DFT results

HfN (space group Fm3̄m, #225), substitutional Pd on the Hf site at the coherent (111) twin boundary with the mirror plane on the cation layer
functional: RPBE on r2SCAN geometries
remark: not checked against measurements; the reference site may not be converged; a lower structure may be missing
segregation energy at the site closest to the fault plane (negative = bound): 0.307 eV
ΔE_seg (most favorable site near the fault, negative = segregation favored): 0.217 eV

bare InP(110), C atom (in C2H5Zn; bonded to 3 H and C) of the adsorbed product of the step ZnEt2 → ZnEt* + Et*, coverage 0.68 per nm²
functional: r2SCAN on r2SCAN+rVV10 geometries
remark: the product may have lower forms
initial-state Bader charge of C (no core hole): 0.11 e
q_Bader(C) with the core hole (hole charge included): -1.09 e
Bader electrons gained by the adsorbate upon core-hole creation (overestimates the charge transfer): 0.22